DFT results

ωB97M-V//r2SCAN+rVV10 predicts that the reaction O-Hf(NEtMe)3* + N2H4 → O-Hf(NEtMe)2(NHNH2)* + HNEtMe (co-reactant's ligand exchange; following O-H* + Hf(NEtMe)4 → O-Hf(NEtMe)3* + HNEtMe; the grafted Hf is bonded to one O and one OH of the surface) on α-cristobalite SiO₂(101) with single silanols (one OH per surface Si) at 4.9 per nm² (1.63 nm² cell) (remark: not checked against measurements; includes a rearrangement after desorption; other bonds change too) has a desorption energy of the gaseous product of -0.05 eV.